{"compound": "SnBa2Te3(001) surface", "space_group": "No. 15", "system": "13.6 Å film", "method": "WC", "ionization potential [eV]": 3.78}
{"compound": "PdSrF6(11-20) surface", "space_group": "No. 166", "system": "3.6 Å film", "method": "optB88-vdW", "ionization potential [eV]": 8.29}
{"compound": "MgRb2HF3(100) surface", "space_group": "No. 71", "system": "10.1 Å film", "method": "r²SCAN+rVV10", "ionization potential [eV]": 4.81}
{"compound": "Ca2H3Br(10-10) surface", "space_group": "No. 164", "system": "10.0 Å film", "method": "DFT-LDA", "ionization potential [eV]": 3.57}
{"compound": "ReRb2I6(111) surface", "space_group": "No. 225", "system": "6.5 Å film", "method": "r2SCAN meta-GGA", "remark": "not the ground state", "ionization potential [eV]": 5.82}
{"compound": "half-Heusler LiZnAs", "space_group": "F-43m", "system": "(110) surface, 4.2 Å film", "method": "r²SCAN+D3(BJ)", "ionization potential [eV]": 4.17}
{"compound": "AgRbS3(001) surface", "space_group": "No. 15", "system": "10.5 Å film", "method": "r2SCAN meta-GGA", "ionization potential [eV]": 4.79}
{"compound": "CdC4N2H4Cl2(100) surface", "space_group": "No. 12", "system": "11.5 Å film", "method": "r2SCAN meta-GGA", "ionization potential [eV]": 6.75}
{"compound": "CdHgZn3Te5", "space_group": "Cm", "system": "(010) surface, 8.8 Å film", "method": "PBEsol+D3(BJ)", "ionization potential [eV]": 5.19}
{"compound": "GdBaO3(10-10) surface", "space_group": "No. 167", "system": "7.1 Å film", "method": "HSE06 hybrid DFT", "ionization potential [eV]": 5.29}
{"compound": "ZnSnTe2", "space_group": "No. 186", "system": "nanosheet, 2 layers", "method": "PBEsol+D3(BJ)", "remark": "doubtful", "ionization potential [eV]": 5.70}
{"compound": "Sc2S3(010) surface", "space_group": "No. 15", "system": "16.3 Å film", "method": "r²SCAN+D3(BJ)", "ionization potential [eV]": 5.89}